Calculated properties

the reaction CH3CH2I* → C2H5* + I* on Ir(111) precovered with 4.8 I per nm², 1.03 nm² cell
functional: rev-vdW-DF2
remark: this method missed its lab check on clean surfaces' barriers; any barrier to entering the layer is left out; further bonds break past the saddle
transition-state energy relative to the gas-phase reactant: -0.27 eV

AlN(10-10):OH,H (one OH per top Al, one H per top N) + 6.5 HCl nm⁻², removal of one surface atom as NH3(g), surface unit cell of 0.93 nm²
functional: HSE06//r2SCAN+rVV10
remark: not checked against measurements; a rebuilt layer, which a real surface needn't reach; an upper bound; the starting surface has a lower form
energy required for removal at the least strongly held site found, any ligands being taken from the surface: 0.52 eV

TaB2 (space group P6/mmm), Cd migration by the vacancy mechanism, on Ta's site, paired with a vacancy of Ta
functional: RPBE on r2SCAN geometries
remark: the same calculation in r2SCAN missed its lab check; a structure wasn't relaxed in its final electronic state
Q at fixed vacancy concentration: 5.74 eV

monoclinic ZrO2 (space group P21/c), Ga on Zr's site next to Y on Zr's site, charge -2
functional: DFT (r2SCAN)
remark: such values missed their lab check
initial-state O 1s core-level binding energy shift relative to the pristine crystal for an atom 3.1 Å from the defect center (higher value of 2 inequivalent site types at that distance): -0.58 eV
initial-state shift in O 1s core-electron binding energy (ΔCEBE) from its perfect-crystal value, for a single atom 3.2 Å from the defect center: -0.53 eV
initial-state shift in O 1s core-electron binding energy (ΔCEBE) from its perfect-crystal value, for a single atom 3.3 Å from the defect center: -1.01 eV
initial-state shift in O 1s core-electron binding energy (ΔCEBE) from its perfect-crystal value, for a single atom 3.5 Å from the defect center: -0.38 eV
initial-state shift in O 1s core-electron binding energy (ΔCEBE) from its perfect-crystal value, for a single atom 3.9 Å from the defect center: -0.50 eV
initial-state shift in O 1s core-electron binding energy (ΔCEBE) from its perfect-crystal value, for a single atom 4.0 Å from the defect center: -0.35 eV